{"formula": "EtSH adsorbed on graphite(0001)", "case": "0.77 intact molecules per nm²", "xc": "rev-vdW-DF2//r2SCAN+rVV10", "remark": "not checked against measurements", "adsorption energy (negative if bound) [eV]": -0.34}
{"formula": "Rh(EtCp)(cod) adsorbed on Rh(211) precovered with 7.9 NH per nm²", "case": "1.78 nm² cell, cod: 1,5-cyclooctadiene", "xc": "RPBE//rev-vdW-DF2", "remark": "the same calculation in rev-vdW-DF2 missed its lab check on clean surfaces", "adsorption energy E_ads (negative = bound) [eV]": 0.60}
{"formula": "acetylacetone (enol) adsorbed on hydroxylated α-Al2O3(0001), with 5.1 terminal OH and 5.1 bridging OH per nm²", "case": "0.73 intact molecules per nm²", "xc": "HSE06-D3//r2SCAN+rVV10", "remark": "not checked against measurements; a bond of the surface opens", "adsorption energy (negative if bound) [eV]": -1.45}
{"formula": "CH3 adsorbed on Al/Ni-terminated NiAl(110) precovered with 5.3 Al(CH3) per nm²", "case": "0.94 nm² cell", "xc": "rev-vdW-DF2", "remark": "this method missed its lab check on clean surfaces", "adsorption energy E_ads (negative = bound) [eV]": -1.56, "coverage-induced change in adsorption energy from the clean surface (positive if weaker) [eV]": 0.13}
{"formula": "WF₆/GaSb(110) adsorption system with a bare substrate", "case": "0.63 intact molecules per nm²", "xc": "rev-vdW-DF2//r2SCAN+rVV10", "remark": "the same calculation in r2SCAN+rVV10 missed its lab check; the gap nearly closes, so it's sensitive to the cell and method", "adsorption energy (negative if bound) [eV]": -0.38}
{"formula": "SiI₄(ads) on bare monoclinic-phase HfO₂(1̄11)", "case": "0.76 intact molecules per nm²", "xc": "ωB97M-V//r2SCAN+rVV10", "remark": "not checked against measurements; at best metastable, as a reacted form is lower in r2SCAN+rVV10", "adsorption energy (negative if bound) [eV]": -1.19}
{"formula": "IrCl(CO)₃ adsorbed on the Cl-precovered (5.9 nm⁻²), Al/Ir-terminated IrAl(110) surface", "case": "supercell area of 1.02 nm²", "xc": "optB88-vdW//rev-vdW-DF2", "remark": "the same calculation in rev-vdW-DF2 missed its lab check on clean surfaces; the layer rearranges into a higher form than its reference, and a lower one may exist; an adsorbed state may be short-lived", "adsorption energy E_ads (negative = bound) [eV]": -2.17}
{"formula": "SiCl₄ adsorbed on Cl-precovered (8.7 nm⁻²) Si-terminated NiSi₂(111)", "case": "supercell area of 1.15 nm²", "xc": "RPBE//rev-vdW-DF2", "remark": "the same calculation in rev-vdW-DF2 missed its lab check on clean surfaces; the surface itself rearranges", "adsorption energy E_ads (negative = bound) [eV]": 0.20, "coverage-induced change in adsorption energy from the clean surface (positive if weaker) [eV]": -0.03}
{"formula": "C₂H₆ on a GaN(0001) slab with NH₂ on three out of four top Ga atoms and NH₃ on the others", "case": "0.95 intact molecules per nm²", "xc": "HSE06-D3//r2SCAN+rVV10", "remark": "not checked against measurements; the slab has an unscreened polarization field", "adsorption energy (negative if bound) [eV]": -0.22}
{"formula": "W(CO)₆ adsorbate on a clean bixbyite Y₂O₃(111) slab", "case": "0.52 intact molecules per nm²", "xc": "RPBE-D3//r2SCAN+rVV10", "remark": "not checked against measurements", "adsorption energy (negative if bound) [eV]": -1.31}
{"formula": "NHMe2 adsorbed on the clean RuO₂ (110) surface", "case": "0.85 intact molecules per nm²", "xc": "rev-vdW-DF2", "remark": "the same calculation in r2SCAN+rVV10 missed its lab check", "adsorption energy (negative if bound) [eV]": -2.19}
{"formula": "Sn(NMe2)4 adsorbed on hydroxylated rutile SnO2(110), with 4.7 terminal OH and 4.7 bridging OH per nm²", "case": "0.78 intact molecules per nm²", "xc": "ωB97M-V//r2SCAN+rVV10", "remark": "not checked against measurements; depends on the slab's thickness; at best metastable, as a reacted form is lower in r2SCAN+rVV10", "adsorption energy (negative if bound) [eV]": -0.96}
{"formula": "AlClI₂ adsorbed on the Cl-precovered (6.6 nm⁻²), Al/Co-terminated CoAl(110) surface", "case": "supercell area of 0.91 nm²", "xc": "r2SCAN+rVV10//rev-vdW-DF2", "remark": "the same calculation in rev-vdW-DF2 missed its lab check on clean surfaces; the energy of spin polarization is rev-vdW-DF2's; the layer rearranges into a higher form than its reference, and a lower one may exist; the slab's lower magnetic state isn't used", "adsorption energy E_ads (negative = bound) [eV]": -1.03}
{"formula": "MoO₂Cl₂ on the SrO-terminated, hydroxylated tetragonal SrTiO₃(001) surface (3.3 nm⁻² OH bridging two Sr atoms, 3.3 nm⁻² lattice OH)", "case": "0.83 intact molecules per nm²", "xc": "RPBE-D3//r2SCAN+rVV10", "remark": "not checked against measurements; the real surface's reconstruction is left out; the surface is metastable, as it has a lower form; at best metastable, as a reacted form is lower in r2SCAN+rVV10", "adsorption energy (negative if bound) [eV]": -2.71}
{"formula": "hexafluoroacetylacetone (enol) adsorbed on bare wurtzite ZnO(10-10)", "case": "coverage 0.75 per nm², intact", "xc": "ωB97M-V//r2SCAN+rVV10", "remark": "not checked against measurements; at best metastable, as a reacted form is lower in r2SCAN+rVV10", "adsorption energy (negative if bound) [eV]": -2.14}
{"formula": "adsorbed Ru(CO)₄ on Ru(0001) with preadsorbed O at 5.9 atoms/nm²", "case": "supercell area of 1.02 nm²", "xc": "r2SCAN+rVV10//rev-vdW-DF2", "remark": "the same calculation in rev-vdW-DF2 missed its lab check on clean surfaces", "adsorption energy E_ads (negative = bound) [eV]": -3.55}
{"formula": "MoO2Cl2 adsorbed on Mo(321) precovered with 5.4 Al per nm²", "case": "1.11 nm² cell", "xc": "RPBE//rev-vdW-DF2", "remark": "the same calculation in rev-vdW-DF2 missed its lab check on clean surfaces; it may split as it lands", "adsorption energy E_ads (negative = bound) [eV]": -3.13}
{"formula": "SiH₄* on Si-terminated C54-TiSi₂(111) precovered by F* at 15.4 nm⁻²", "case": "supercell area of 1.36 nm²", "xc": "RPBE//rev-vdW-DF2", "remark": "the same calculation in rev-vdW-DF2 missed its lab check on clean surfaces; the surface itself rearranges; the layer rearranges into a lower form than its reference; the layer has a lower arrangement that the search missed; may include a further rebuilding of the surface", "adsorption energy E_ads (negative = bound) [eV]": 0.16}
{"formula": "CoCp(CO)2 adsorbed on a free monolayer of h-BN", "case": "0.74 intact molecules per nm²", "xc": "rev-vdW-DF2//r2SCAN+rVV10", "remark": "not checked against measurements", "adsorption energy (negative if bound) [eV]": -0.46}
{"formula": "InMe3 adsorbed on fluorinated hexagonal La2O3(0001), with 15.0 F per nm²", "case": "0.83 intact molecules per nm²", "xc": "rev-vdW-DF2//r2SCAN+rVV10", "remark": "not checked against measurements; one of several forms of this termination; the surface is metastable, as it has a lower form", "adsorption energy (negative if bound) [eV]": -0.82}
{"formula": "adsorbed C₂H₆ on a bare β-Si₃N₄ (0001) surface", "case": "0.67 intact molecules per nm²", "xc": "RPBE-D3//r2SCAN+rVV10", "remark": "not checked against measurements; the surface is metastable, as it has a lower form; at best metastable, as a reacted form is lower in r2SCAN+rVV10", "adsorption energy (negative if bound) [eV]": -0.42}
{"formula": "Sc(MeCp)3 adsorbed on Al/Sc-terminated Al3Sc(111) precovered with 6.9 H per nm²", "case": "2.03 nm² cell", "xc": "rev-vdW-DF2", "remark": "this method missed its lab check on clean surfaces; the surface itself rearranges; the search may have missed a lower arrangement of the layer", "adsorption energy E_ads (negative = bound) [eV]": -1.17, "coverage-induced change in adsorption energy from the clean surface (positive if weaker) [eV]": 0.46}
{"formula": "SiH₂I₂* on Ni/Si-terminated NiSi(111) bearing 1.3 pre-adsorbed N,N′-diisopropylacetamidinate (iPr-amd) ligands per nm²", "case": "1.54 nm² cell, iPr-amd: N,N'-diisopropylacetamidinate", "xc": "RPBE//rev-vdW-DF2", "remark": "the same calculation in rev-vdW-DF2 missed its lab check on clean surfaces; an adsorbed state may be short-lived", "adsorption energy E_ads (negative = bound) [eV]": 0.36}
{"formula": "Ni(CO)4 adsorbed on Ni-terminated δ-Ni2Si(100) (axes b < a < c) precovered with 7.6 H per nm²", "case": "1.05 nm² cell", "xc": "r2SCAN+rVV10//rev-vdW-DF2", "remark": "the same calculation in rev-vdW-DF2 missed its lab check on clean surfaces; the layer rearranges into a higher form than its reference, and a lower one may exist; an adsorbed state may be short-lived; it may split as it lands", "adsorption energy E_ads (negative = bound) [eV]": -2.04, "coverage-induced change in adsorption energy from the clean surface (positive if weaker) [eV]": 0.17}
{"formula": "Co(CH2CHCH2)(CO)3 adsorbed on Si-terminated CoSi2(111) precovered with 8.1 Cl per nm²", "case": "1.49 nm² cell", "xc": "rev-vdW-DF2", "remark": "this method missed its lab check on clean surfaces; the surface itself rearranges", "adsorption energy E_ads (negative = bound) [eV]": -0.42, "coverage-induced change in adsorption energy from the clean surface (positive if weaker) [eV]": 0.14}
{"formula": "SiMe3Cl adsorbed on α-cristobalite SiO2(101) with 4.9 Cl per nm²", "case": "0.61 intact molecules per nm²", "xc": "RPBE-D3//r2SCAN+rVV10", "remark": "not checked against measurements", "adsorption energy (negative if bound) [eV]": -0.29}
{"formula": "Ti(OiPr)4 adsorbed on a free monolayer of WS2", "case": "0.72 intact molecules per nm²", "xc": "r2SCAN+rVV10", "remark": "not checked against measurements", "adsorption energy (negative if bound) [eV]": -0.98}
{"formula": "Ir(100) with adsorbed cyclo-C(CH₂)CHCHCHCH", "xc": "rev-vdW-DF2", "remark": "this method missed its lab check", "adsorption energy E_ads (negative = bound) [eV]": -4.34, "formation energy ΔE_f with respect to gaseous CH₄ and H₂ [eV]": 3.49}
{"formula": "atomic Cl on PtSi(011), Si termination, axis convention b < a < c, precovered by 15.8 Si per nm²", "case": "supercell area of 1.58 nm²", "xc": "r2SCAN+rVV10//rev-vdW-DF2", "remark": "the same calculation in rev-vdW-DF2 missed its lab check on clean surfaces; the surface itself rearranges; the layer rearranges into a lower form than its reference; the search may have missed a lower arrangement of the layer", "adsorption energy E_ads (negative = bound) [eV]": -3.78, "coverage-induced change in adsorption energy from the clean surface (positive if weaker) [eV]": 0.22}
{"formula": "SiH₃(NiPr₂) adsorbate on a clean bixbyite In₂O₃(111) slab", "case": "0.56 intact molecules per nm²", "xc": "RPBE-D3//r2SCAN+rVV10", "remark": "not checked against measurements; at best metastable, as a reacted form is lower in r2SCAN+rVV10", "adsorption energy (negative if bound) [eV]": -0.69}
{"formula": "aniline adsorbed on AlN(0001), with OH on three in four of the top Al atoms and H2O on the rest", "case": "1.00 intact molecules per nm²", "xc": "HSE06-D3//r2SCAN+rVV10", "remark": "not checked against measurements; the slab has an unscreened polarization field; the surface is metastable, as it has a lower form", "adsorption energy (negative if bound) [eV]": -0.73}
{"formula": "SiCl4 adsorbed on Si-terminated Mo3Si(110) precovered with 3.0 CO per nm²", "case": "1.35 nm² cell", "xc": "r2SCAN+rVV10//rev-vdW-DF2", "remark": "the same calculation in rev-vdW-DF2 missed its lab check on clean surfaces", "adsorption energy E_ads (negative = bound) [eV]": -0.51, "coverage-induced change in adsorption energy from the clean surface (positive if weaker) [eV]": -0.04}